{"compound": "rhombohedral LaAlO3", "space_group": "R-3c", "system": "vanadium (V, which isn't a vacancy) on Al's site, net spin 2 μB at charge 0 and 3 μB at charge -1", "method": "HSE06 hybrid DFT", "transition level above valence band (0/-1) [eV]": 4.31, "transition level below conduction band (0/-1) [eV]": 1.16}